Computed values

We ran transition-state theory on optB88-vdW//r²SCAN+rVV10 on the reaction [C4H7O2]* + Ru(tmm)(CO)3 → [C4H7O2]Ru(tmm)(CO)2* + CO (Ru(tmm)(CO)3 = tricarbonyl(trimethylenemethane)ruthenium) at a full inhibitor layer of butanoic acid (bound by nPrCOOH → C4H7O2* + ½ H2; 6.1 per nm²) on clean (111) surface of copper (supercell area 1.48 nm², p_gas = 10 Pa) (remark: not checked against measurements; from a constrained structure, not a true saddle; with estimated vibrations) and found that its lg(k/s⁻¹) for the reaction starting from the adsorbed state, 250 °C is -27.8.

When an inhibitor layer of (dimethylamino)dimethyl(3,3,3-trifluoropropyl)silane (bound by SiMe2(C2H4CF3)(NMe2) → SiC6H13NF3* + CH3*) on clean (110) surface of tungsten (1.48 nm² surface unit cell, packing density 0.7 molecules/nm²) is calculated with r²SCAN+rVV10 (remark: this form may be reached only by further steps), the ⟨d(Si–W)⟩ for bonds to the surface is 2.70 Å, the ⟨d(N–W)⟩ for bonds to the surface is 2.27 Å, the mean Bader (QTAIM) charge of a molecule's largest adsorbed fragment is -0.38 e and the supercell dipole moment change from the uninhibited surface, positive when the positive end points to the vacuum is 0.75 e Å.

We ran rev-vdW-DF2//r²SCAN+rVV10 on the reaction Hf(NO3)4 → Hf(NO3)3* + NO3* at a full inhibitor layer of aniline (bound by aniline + OH* → C6H6N* + H2O; 4.2 per nm²), less one molecule per cell, on amorphous HfO2 with 6.7 OH per nm² (1.19 nm² cell) (remark: not checked against measurements; from a constrained structure, not a true saddle; one patch of a glass that a learned potential made) and found that its saddle-point energy relative to the isolated reactants is 0.18 eV, its activation energy from the adsorbed state is 0.79 eV and its shift of the transition-state energy by the inhibitor, inhibited less uninhibited surface, each at its best site is 1.93 eV.

We ran transition-state theory on optB88-vdW//r²SCAN+rVV10 on the reaction Ru(tmm)(CO)3 → Ru(tmm)(CO)2* + CO (Ru(tmm)(CO)3 = tricarbonyl(trimethylenemethane)ruthenium) at a full inhibitor layer of (dimethylamino)trimethylsilane (bound by SiMe3(NMe2) + H* → SiC3H9* + C2H7N; 2.5 per nm²), less one molecule per cell, on α-cristobalite SiO2(101) with 4.9 single silanols per nm² (1.63 nm² cell, gas at 10 Pa) (remark: not checked against measurements; with estimated vibrations) and found that its lg(k/s⁻¹) for the reaction starting from the adsorbed state, 250 °C is -3.5.

We ran transition-state theory on optB88-vdW//r²SCAN+rVV10 on the reaction Hf(NMe2)4 → Hf(NMe2)3* + NMe2* (Hf(NMe2)4 = tetrakis(dimethylamido)hafnium) at a full inhibitor layer of (dimethylamino)trimethylsilane (bound by SiMe3(NMe2) → SiC5H14N* + ½ H2; 2.2 per nm²) on bare Ru(10-10) (0.92 nm² cell, gas at 10 Pa) (remark: not checked against measurements; an unconfirmed saddle; crowded by its periodic images; its electronic state is in doubt; r2SCAN+rVV10's magnetism here may be an artefact; the inhibitors move aside, over an unknown barrier; the product can fall back, so it assumes a further step that takes 1 s; with estimated vibrations) and found that its log10 of the site-normalised net rate (s⁻¹) at 150 °C, parallel reactions not considered is -28.8, its log10 of the site-normalised net rate (s⁻¹) at 250 °C, parallel reactions not considered is -26.7 and its log10 of the site-normalised net rate (s⁻¹) at 350 °C, parallel reactions not considered is -25.6.

When the reaction O-[C6H11]* + Ru(EtCp)2 → O-Ru(EtCp)* + [C6H11]EtCp (Ru(EtCp)2 = bis(ethylcyclopentadienyl)ruthenium) at a full inhibitor layer of 3-hexyne (bound by hexyne + H* → C6H11*; 3.1 per nm²), less one molecule per cell, on TiN(111) terminated by a full O overlayer where the next N plane would sit, with one H per three O (cell footprint 1.62 nm²) is calculated with r²SCAN+rVV10 (remark: not checked against measurements; a surface atom is drawn up, over an unknown barrier; from a constrained structure, not a true saddle; other bonds change too), the saddle-point energy relative to the isolated reactants is 4.88 eV and the activation energy from the adsorbed state is 5.49 eV.